Computed values

Task: estimate the r2SCAN meta-GGA result for amorphous 88.3SiO2-6.4Al2O3-5.3TiO2 (mol%) (remark: a learned potential made the glass).
Answer: ΔE_form -2.934 eV atom⁻¹

Task: estimate the r2SCAN+rVV10 result for amorphous Al36Na31Si17Zr16 oxide (remark: a learned potential made the glass).
Answer: electronic dielectric constant 2.71 and ε_static 9.17

Task: estimate the r2SCAN+rVV10 result for SiO2-Al2O3-CaO glass (30.7 mol% CaO and 22.7 mol% Al2O3, balance SiO2) (remark: a learned potential made the glass).
Answer: harmonic heat capacity at 500 K 0.947 J/(g K) and harmonic heat capacity at 600 K 0.998 J/(g K)

Task: estimate the r2SCAN with HSE06's shift result for amorphous Ti57La28Bi9Pb6 oxide (remark: a learned potential made the glass).
Answer: calculated band gap energy by the Tauc method 4.035 eV and n(633 nm) 2.266

Task: estimate the r2SCAN+rVV10 result for Al0.61Mg0.23Sr0.16OxNy glass (N/(N+O) = 0.47) (remark: a learned potential made the glass).
Answer: electronic dielectric constant 3.61 and ε_static 11.2

Q: What does r2SCAN+rVV10 give for amorphous Ge18S82 (remark: a learned potential made the glass; this method failed its lab check; its conductivities tend to be low)?
A: The thermal conductivity at 600 K from Allen-Feldman theory is 0.169 W m-1 K-1.

Q: What does r2SCAN+rVV10 give for Ge10Sb8Te82 glass (remark: a learned potential made the glass; its conductivities tend to be high)?
A: The Cahill-Watson-Pohl minimum thermal conductivity at room temperature is 0.23 W m-1 K-1, the Cahill minimum lattice thermal conductivity κ_min at high temperature is 0.23 W m-1 K-1, the compressional wave velocity is 2.19 km s⁻¹ and the transverse speed of sound is 1.14 km s⁻¹.

Task: estimate the r2SCAN with HSE06's shift result for HfO2-ZrO2-Al2O3-TiO2 glass (26.9 mol% ZrO2, 10.8 mol% TiO2 and 7.5 mol% Al2O3, balance HfO2) (remark: a learned potential made the glass).
Answer: calculated band gap energy by the Tauc method 4.391 eV and n(633 nm) 2.108